Computed values

We ran PBEsol on HSE06 geometries on Si on Hf's site next to W on Hf's site in HfZrO4 (Pc) (polar orthorhombic phase, Hf and Zr in alternate (001) planes, charge 0, spin 1, about C1 symmetry, nucleus: W with 7 O at 1.97 to 2.37 Å, part of the defect and with the most spin) (remark: transition-metal guests' couplings missed their lab check; much of the isotropic part may be the PAW potential's error; the PAW potential made test molecules' isotropic parts too large; the orbital term is left out, and may be large; the isotropic part lacks core polarization) and found that its ¹⁸³W isotropic hyperfine coupling constant is -104 MHz.